We ran r2SCAN+rVV10 on a (202̄1) slab of TiAsH (P6̄m2) and found that its specific surface energy is 1.7 J/m2.